Computed values

gas-phase reaction GaH2(OtBu) → GaH + tBuOH by PBE0-D3(BJ) (remark: not checked against measurements) => HTS − H_reactants at 298 K, single step 219.7 kJ/mol, ΔS‡ (298 K, 1 bar), one step 11 J/(mol K)
gas-phase reaction CH3C(O)OH + cyclo[OSiH2OSiH2OSiH2] → CH3C(O)OSiH2OSiH2OSiH2OH, second reactant: a molecular model of a siloxane ring of three Si; surface modeled: silica by ωB97M-V//ωB97X-D3(BJ) (remark: not checked against measurements) => Δ‡H at 298 K (singlet PES, referenced to separated reactants) 50.0 kJ/mol
the gas-phase reaction SnCl3(O2CH) → SnHCl3 + CO2 by ωB97M-V//PBE0-D3(BJ) (remark: not checked against measurements) => HTS − H_reactants at 298 K, single step 178.0 kJ/mol, single-step barrier height in Gibbs free energy at 298 K and 1 bar 178 kJ/mol, single-step barrier height in Gibbs free energy at 500 K and 1 bar 178 kJ/mol, single-step barrier height in Gibbs free energy at 700 K and 1 bar 178 kJ/mol
gas-phase reaction SiH2(NHtBu)2 + H2O → SiH2(NHtBu)(OH) + tBuNH2 by ωB97M-V//PBE0-D3(BJ) (remark: not checked against measurements; the barrier from the reactants' complex may be much higher) => one-step activation enthalpy at 298 K relative to the separated reactants 72.6 kJ/mol, one-step Gibbs free energy barrier at 298 K and 1 bar relative to the separated reactants 120 kJ/mol, one-step Gibbs free energy barrier at 500 K and 1 bar relative to the separated reactants 153 kJ/mol, one-step Gibbs free energy barrier at 700 K and 1 bar relative to the separated reactants 185 kJ/mol
gas-phase reaction Ta(NtBu)(NMe2)3 + H2O → Ta(NtBu)(NMe2)2(OH) + HNMe2 by ωB97M-V//PBE0-D3(BJ) (remark: not checked against measurements; the reactants first form a complex; the barrier from the reactants' complex may be much higher) => one-step activation enthalpy at 298 K relative to the separated reactants -8.9 kJ/mol, one-step Gibbs free energy barrier at 298 K and 1 bar relative to the separated reactants 37 kJ/mol, one-step Gibbs free energy barrier at 500 K and 1 bar relative to the separated reactants 69 kJ/mol, one-step Gibbs free energy barrier at 700 K and 1 bar relative to the separated reactants 101 kJ/mol
gas-phase reaction MoOF4 + C6H5OH → MoO(OC6H5)F3 + HF, second reactant: a molecular model of a phenolic hydroxyl; surface modeled: an oxidised carbon mask, or a resist by PW6B95-D3(BJ)//ωB97X-D3(BJ) (remark: not checked against measurements) => Δ‡H at 298 K (singlet PES, referenced to separated reactants) 21.2 kJ/mol
the gas-phase abstraction Al(C2H5)3 + CH3 → Al(C2H4)(C2H5)2 + CH4 by ωB97M-V//ωB97X-D3(BJ) (remark: this method missed its lab check on activation energies) => ΔH‡(298 K) relative to separated reactants on the doublet surface 39.4 kJ/mol
the gas-phase reaction Si3H8 → Si2H6 + SiH2 by CCSD(T)//ωB97M-V (remark: the same calculation in ωB97M-V missed its lab check on main-group barriers; the saddle lies below the separated products) => transition-state enthalpy relative to reactants at 298 K, one step 176.4 kJ/mol
the gas-phase abstraction ZrCl4 + SiH3 → ZrCl3 + SiH3Cl by CCSD(T)//ωB97X-D3(BJ) (remark: the same calculation in ωB97M-V missed its lab check on activation energies; the saddle lies below the separated products; its basis overbinds saddles with such heavy atoms, so the barrier is probably too low) => ΔH‡(298 K) relative to separated reactants on the doublet surface 22.1 kJ/mol
gas-phase proton-transfer reaction MoF6 + HCl → MoClF5 + HF by CCSD(T)//ωB97X-D3(BJ) (remark: the same calculation in ωB97M-V missed its lab check on activation energies; part of the path wasn't followed, so the barrier may be higher; its basis overbinds saddles with such heavy atoms, so the barrier is probably too low) => Δ‡H at 298 K (singlet PES, referenced to separated reactants) 95.7 kJ/mol
gas-phase reaction Ti(OiPr)4 + SiH4 → TiH(OiPr)3 + SiH3(OiPr) by ωB97M-V//PBE0-D3(BJ) (remark: not checked against measurements; the saddle lies below the separated products; a lower saddle may have been missed) => one-step activation enthalpy at 298 K relative to the separated reactants 54.9 kJ/mol, one-step Gibbs free energy barrier at 298 K and 1 bar relative to the separated reactants 103 kJ/mol, one-step Gibbs free energy barrier at 500 K and 1 bar relative to the separated reactants 136 kJ/mol, one-step Gibbs free energy barrier at 700 K and 1 bar relative to the separated reactants 168 kJ/mol
gas-phase reaction SiCl3OC(CH3)(CHC(CH3)(O)) → CH3C(O)CHCCH2 + SiCl3OH by r2SCAN+rVV10//PBE0-D3(BJ) (remark: the same calculation in ωB97M-V missed its lab check on main-group barriers) => transition-state enthalpy relative to reactants at 298 K, one step 298.5 kJ/mol
gas-phase insertion reaction of SiF2 with TiI4 giving Ti(SiF2I)I3 by ωB97M-V//ωB97X-D3(BJ) (remark: this method missed its lab check on activation energies) => Δ‡H at 298 K (singlet PES, referenced to separated reactants) -5.0 kJ/mol
the gas-phase reaction Al(iBu)3 → AlH(iBu)2 + Me2C=CH2 by ωB97M(2)//PBE0-D3(BJ) (remark: the same calculation in ωB97M-V missed its lab check) => HTS − H_reactants at 298 K, single step 109.7 kJ/mol
the gas-phase reaction ZnH(iPr) → ZnH2 + propene by PBE0-D3(BJ) (remark: not checked against measurements) => HTS − H_reactants at 298 K, single step 179.1 kJ/mol, ΔS‡ (298 K, 1 bar), one step 0 J/(mol K)
the gas-phase reaction TeHEt → Te + C2H6 by PBE0-D3(BJ) (remark: not checked against measurements; the products need a change of spin) => HTS − H_reactants at 298 K, single step 156.6 kJ/mol, ΔS‡ (298 K, 1 bar), one step -3 J/(mol K)
the gas-phase reaction S(NEt2)2 → SH(NEt2) + EtN=CHMe by CCSD(T)//PBE0-D3(BJ) (remark: not checked against measurements) => HTS − H_reactants at 298 K, single step 204.3 kJ/mol
gas-phase reaction GeH3Cl → GeH2 + HCl by ωB97M-V//PBE0-D3(BJ) (remark: not checked against measurements) => HTS − H_reactants at 298 K, single step 226.3 kJ/mol, single-step barrier height in Gibbs free energy at 298 K and 1 bar 222 kJ/mol, single-step barrier height in Gibbs free energy at 500 K and 1 bar 218 kJ/mol, single-step barrier height in Gibbs free energy at 700 K and 1 bar 215 kJ/mol
gas-phase protolysis CoCp2 + CH3OH → Co(CH3O)Cp + CpH by ωB97M-V//ωB97X-D3(BJ) (remark: this method missed its lab check on activation energies; the saddle lies below the separated products) => enthalpy of activation at 298 K relative to the separated reactants on the quartet path 68.8 kJ/mol
gas-phase oxidative-addition pathway from RhCl(PF3)2 + Si2H6 to Rh(SiH3)2Cl(PF3)2 by PBE0-D3(BJ)//ωB97X-D3(BJ) (remark: the same calculation in ωB97M-V missed its lab check on activation energies) => Δ‡H at 298 K (singlet PES, referenced to separated reactants) -93.4 kJ/mol
gas-phase reaction HfCl4 + cyclo[NHSiH2NHSiH2] → Hf(cyclo[NSiH2NHSiH2])Cl3 + HCl, second reactant: a molecular model of a silazane ring of two Si; surface modeled: silicon nitride by r2SCAN-D4//ωB97X-D3(BJ) (remark: not checked against measurements; the saddle lies below the separated products; a structure keeps a stray imaginary mode) => Δ‡H at 298 K (singlet PES, referenced to separated reactants) 40.0 kJ/mol
gas-phase reaction BiPh3 + H2O → BiPh2(OH) + C6H6 by PBE0-D3(BJ) (remark: not checked against measurements; the barrier from the reactants' complex may be much higher) => one-step activation enthalpy at 298 K relative to the separated reactants 125.6 kJ/mol, activation entropy at 298 K and 1 bar for a single step, relative to separated reactants -150 J/(mol K)
gas-phase ligand-exchange reaction ScCl3 + SiH2I2 → ScCl2I + SiH2ClI by PBE0-D3(BJ)//ωB97X-D3(BJ) (remark: not checked against measurements) => Δ‡H at 298 K (singlet PES, referenced to separated reactants) 2.8 kJ/mol
gas-phase reaction SiH3(CH2SiMe3) → SiH2 + SiMe4 by CCSD(T)//PBE0-D3(BJ) (remark: the same calculation in ωB97M-V missed its lab check) => HTS − H_reactants at 298 K, single step 289.3 kJ/mol